DFT results

Compound & Space group & System & Functional & Remark & Result & experiment \\
\hline
C14 Ir2Mg & - & face: (0 0 1) & a learned potential, on slabs that it relaxed and DFT didn't & - & mean surface energy of the equilibrium shape, from slabs that a learned potential relaxed and DFT didn't 2.26 J/m²; share of the equilibrium shape on its main form of face, from slabs that a learned potential relaxed and DFT didn't 31 %; flatness of the equilibrium shape, from slabs that a learned potential relaxed and DFT didn't 1; elongation of the equilibrium shape, from slabs that a learned potential relaxed and DFT didn't 1.02; sphericity of the equilibrium shape, from slabs that a learned potential relaxed and DFT didn't 0.98; share of the equilibrium shape on {001}, from slabs that a learned potential relaxed and DFT didn't 2 % & - \\
Sc2Co5NiB & I4mm & - & r²SCAN & - & magnetic moment 0.4 μB per atom & - \\
chalcopyrite copper gallium sulfide & No. 122 & - & r2SCAN+rVV10 & - & magnetic moment 0.0 μB per atom & - \\
W8RuLu15O48 & No. 3 & - & r²SCAN & - & shear modulus 82 GPa; Young's modulus 212 GPa & - \\
Al9Ir3La2 & No. 63 & - & r²SCAN & - & volume 17 Å³ per atom & - \\
Hf2ScLi7N6 & No. 162 & - & r²SCAN & - & shear modulus 129 GPa; Young's modulus 297 GPa & - \\
Eu6ClF13 & P21/m & - & r²SCAN & the magnetic order is undecided & largest atomic moment 6.51 μB; magnetisation 1.56 T; lead of parallel spins over the best other order 0.0 meV per magnetic atom & - \\
HP3-silicon disulfide & - & - & r2SCAN+rVV10 & - & density 2.36 g/cm³; energy above competing phases 6 meV/atom; cohesive energy 4.39 eV/atom & SiS2 (Ibam): density 2020 kg/m³ (298 K), cohesive energy 4.21 eV per atom (heats of formation) \\